Na6Be3(BO3)4 (R3c) by DFT-r2SCAN -> maximum longitudinal piezoelectric stress coefficient 0.21 C m⁻², maximum longitudinal piezoelectric coefficient d33 2.8 pC/N, maximum longitudinal piezoelectric voltage coefficient 55.5 mV m/N, maximum shear piezoelectric coefficient 5.1 pC/N, hydrostatic piezoelectric coefficient dh 1.9 pC/N, max. k_t² 0.7 %
Cs5Ta2Nb3O10F10 (Pc) by DFT-r2SCAN -> maximum longitudinal piezoelectric stress coefficient 5.24 C m⁻², maximum longitudinal piezoelectric coefficient d33 196.8 pC/N, maximum longitudinal piezoelectric voltage coefficient 163.4 mV m/N, maximum shear piezoelectric coefficient 417.1 pC/N, hydrostatic piezoelectric coefficient dh 28.6 pC/N, max. k_t² 50.4 %